DFT results

DFT-r2SCAN gives diffusion of interstitial Os in palladium silicide (Pd2Si) (space group P-62m, #189) a Bader charge of Os in the lowest-energy configuration of -1.12 e, a magnetic moment of Os in the lowest-energy state of 0 μB, a defect relaxation volume in the ground state of 18.2 Å³, a shortest Os–Si interatomic distance in the most stable configuration of 2.36 Å and a shortest Os–Pd interatomic distance in the most stable configuration of 2.90 Å.
DFT-r2SCAN gives an interstitial Os atom (Os_{i}) in tantalum nitride (Ta4N3) (space group I4/mmm, #139) (vacancy-ordered rock-salt structure) a QTAIM atomic charge q(Os) of -1.51 e, a magnetic moment on the Os atom of 0 μB, a trace of the relaxation volume tensor of 18.7 Å³ and a shortest Os-Ta interatomic distance of 2.32 Å.
DFT-r2SCAN predicts that Os migration by the interstitial mechanism in Nb2N (space group P-31m) has a Bader charge of Os in the lowest-energy configuration of -1.79 e, a magnetic moment of Os in the lowest-energy state of 0 μB, a defect relaxation volume in the ground state of 19.8 Å³ and a shortest Os–Nb interatomic distance in the most stable configuration of 2.29 Å.
DFT-r2SCAN gives diffusion of interstitial Os in tantalum nitride (TaN) (space group P-6m2, #187) a QTAIM (Bader) net atomic charge of Os at the saddle point of -0.72 e, a local magnetic moment on Os in the transition state of 0 μB, a transition-state relaxation volume of 25.5 Å³, a d_min(Os-N) at the TS of 2.03 Å and a d_min(Os-Ta) at the TS of 2.34 Å.
DFT-r2SCAN predicts that diffusion of interstitial Os in niobium nitride (Nb4N3) (space group I4/mmm, #139) has a QTAIM (Bader) net atomic charge of Os at the saddle point of -1.39 e, a local magnetic moment on Os in the transition state of 0 μB, a transition-state relaxation volume of 23.8 Å³, a d_min(Os-Nb) at the TS of 2.34 Å and a d_min(Os-N) at the TS of 3.01 Å.